{"compound": "Cd4PbS3Te2", "space_group": "R3m", "system": "cell parameters taken from Cd4HgS3Te2", "method": "HSE06", "computed band-gap energy [eV]": 1.16}
{"compound": "Pb2Ge3C", "space_group": "Cm", "method": "HSE12s", "computed band-gap energy [eV]": 0.00}
{"compound": "ZrTiFe2", "space_group": "P4/mmm", "method": "r2SCAN", "remark": "without LO-TO splitting", "top zone-centre optical mode [cm^-1]": 348}
{"compound": "NbRuGe", "space_group": "P-6m2", "method": "SCAN", "computed band-gap energy [eV]": 0.00}
{"compound": "Al4Sn2TeS", "space_group": "I-4", "method": "mBJ", "computed band-gap energy [eV]": 1.32}
{"compound": "sodium monouranate (Na2UO4)", "space_group": "I4/mmm", "method": "r2SCAN+D3(BJ)", "E_f [eV/atom]": -2.74, "experimental value": "Na2UO4 (α, Pbam): formation enthalpy -2.8019 eV/atom (298.15 K, solution calorimetry)"}
{"compound": "SrPdSb", "space_group": "P63/mmc", "method": "r2SCAN", "calculated density [g/cm^3]": 6.364, "average nearest-neighbor distance [angstrom]": 2.907, "a-axis length [angstrom]": 4.526, "lattice constant c [angstrom]": 9.290, "mean bond length between the Sb site and its 3 nearest neighbours [angstrom]": 2.613}
{"compound": "CaZnO2", "space_group": "P3121", "method": "PBEsol", "frequency of the lowest Γ-point optical mode (negative values denote imaginary frequencies) [cm^-1]": 31.27, "direction-averaged optical dielectric constant": 3.987, "isotropically averaged refractive index n(λ → ∞)": 1.997, "double refraction (ne − no)": 0.009}
{"compound": "Na2ThP2", "space_group": "P-3m1", "system": "uniaxial strain ∥ [0001]: +4.5%, transverse dimensions constant", "method": "RS-DDH", "computed band-gap energy [eV]": 2.02}
{"compound": "In3AlP3Sb", "space_group": "Pmm2", "system": "+2% biaxial strain parallel to (100)", "method": "r2SCAN50", "mean atomic volume [Å³/atom]": 26.4}
{"compound": "La2Ru4ZnSn3", "space_group": "P-4m2", "system": "cell parameters taken from La2Ru4ZnGe3", "method": "HSE06", "density of states within about 0.2 eV of the Fermi energy [states/eV per atom]": 0.299}
{"compound": "MoNb3C2N2", "space_group": "P4/mmm", "method": "PBEsol", "mean atomic volume [Å³/atom]": 10.6}